Simulation summary

| Compound | Space group | Theory | Result |
|---|---|---|---|
| YFeCoGe2 | #119 | r2SCAN | mass per unit volume 7.06 g/cm³; energy above the lowest-energy combination of other phases 39 meV per atom; atomization energy per atom 4.73 eV per atom; electronic density of states at the Fermi level N(E_F) 0.39 per eV per atom |
| ThMnCo4 | #216 | r2SCAN | mass per unit volume 9.99 g/cm³; atomization energy per atom 4.74 eV per atom; electronic density of states at the Fermi level N(E_F) 1.37 per eV per atom |